## RbAgPtF6 [P312], neutral Ag interstitial, 27-atom cell
HSE12s results
remark: doubtful
cell spin magnetic moment: 0.000 μ_B
highest spin magnetic moment among all atomic sites: 0.000 μ_B

## anticotunnite magnesium silicide(010) slab, 8.3 Å thick film
DFT (LDA) results
remark: doubtful: it includes the strain energy of another functional's geometry
specific surface energy: 0.94 J/m^2

## Ba2Rh3PdSb4 [C222], Cd substituting for Sb (site 2 of 3), 1 in 12
DFT-HSE06 results
substitutional energy: 1.16 eV

## Co-Pd compound Co₇Pd [P-6m2, #187], V_Co[0] (site 1 of 3), supercell of 24 atoms, under cobalt-rich conditions
DFT-HSE06 results
remark: doubtful: it includes the strain energy of another functional's geometry
ΔEf: 0.44 eV